First-principles data

We ran PBEsol on HSE06 geometries on Bi on Ge's site next to C on Ge's site in diamond-cubic Ge (Fd-3m) (at the measured lattice, charge 0, spin 1/2, about C3v symmetry, nucleus: Ge with 4 Ge at 2.45 to 2.46 Å, 5.88 Å from the atom with the most spin, mean of 3 alike) and found that its atomic spin population (Voronoi partitioning) is 0.010 electrons.